Simulation summary

Crystal & Space group & System & Method & Remark & Result \\
\hline
amorphous SiOCN with 11 at.% H (Si$_{40}$O$_{40}$N$_{18}$C$_{10}$H$_{14}$ model) & - & one Ar atom, guest stationary in the most stable position of one cell, its centre 2.87 Å from the nearest atom of the empty glass, nearest guest–host pair Ar–H at 2.86 Å & r²SCAN+rVV10 & the glass is a bond-switching model & Bader charge on Ar 0.00 e; maximum host-atom displacement 0.03 Å; glass-network distortion energy ΔE$_{dist}$ 0.00 eV \\
hydrogenated amorphous silicon carbonitride (SiCN:H) with 39% H (modelled as Si36N22C28H54) & - & one Ar atom, at one cell's bottleneck, in a ring of 12 Si, 5 C and 7 N atoms, centred 1.4 Å from the nearest atom of the undisturbed glass, closest contact Ar to H 2.29 Å, at the transition state & r²SCAN+rVV10 & the glass is a bond-switching model & Bader charge on Ar -0.02 e; maximum host-atom displacement 1.27 Å; glass-network distortion energy ΔE$_{dist}$ 0.92 eV \\
HfO$_{2}$ with an amorphous structure & - & one Ar atom, guest stationary in the most stable position of one cell, its centre 2.24 Å from the nearest atom of the empty glass, nearest guest–host pair Ar–O at 2.58 Å & r²SCAN+rVV10 & a learned potential made the glass & Bader charge on Ar -0.04 e; maximum host-atom displacement 0.37 Å; glass-network distortion energy ΔE$_{dist}$ 0.44 eV \\
SiO$_{2}$ with an amorphous structure & - & one Ar atom, at the top of the barrier for crossing a ring of 9 Si and 9 O at one periodic cell's bottleneck, centred 2.18 Å from the nearest atom of the undisturbed structure, closest gas–glass contact Ar–O 2.61 Å & r²SCAN+rVV10 & a learned potential made the glass & Bader charge on Ar 0.00 e; maximum host-atom displacement 0.47 Å; glass-network distortion energy ΔE$_{dist}$ 0.56 eV \\
Si$_{30}$B$_{8}$O$_{72}$ model of borosilicate glass with four B for every 15 Si & - & one Ar atom, at one cell's bottleneck, in a ring of 7 Si, 3 B and 10 O atoms, centred 2.34 Å from the nearest atom of the undisturbed glass, closest contact Ar to B 2.71 Å, at the transition state & r²SCAN+rVV10 & the glass is a bond-switching model & Bader charge on Ar 0.00 e; maximum host-atom displacement 0.59 Å; glass-network distortion energy ΔE$_{dist}$ 0.30 eV \\
Al$_{3}$O$_{3}$N with an amorphous structure & - & one Ar atom, guest stationary in the most stable position of one cell, its centre 2.14 Å from the nearest atom of the empty glass, nearest guest–host pair Ar–Al at 2.49 Å & r²SCAN+rVV10 & a learned potential made the glass; bonds of the glass change & Bader charge on Ar -0.07 e; maximum host-atom displacement 0.57 Å; glass-network distortion energy ΔE$_{dist}$ 0.65 eV \\
titanium(III) nitride (TiN) & No. 225 & Ar at a vacancy trap on the N sublattice, 6 Ti and 12 N around the argon atom & r2SCAN & - & Bader charge on Ar -0.23 e; V$_{Bader}$(Ar) 14.0 Å^3 \\
organosilicate glass (SiCOH) with CH2 as a quarter of its bridges (modelled as Si32C16O48H32) & - & one Ar atom, at one cell's bottleneck, in a ring of 8 Si, 3 C and 5 O atoms, centred 1.76 Å from the nearest atom of the undisturbed glass, closest contact Ar to H 2.32 Å, at the transition state & r²SCAN+rVV10 & the glass is a bond-switching model & Bader charge on Ar -0.01 e; maximum host-atom displacement 0.85 Å; glass-network distortion energy ΔE$_{dist}$ 0.31 eV \\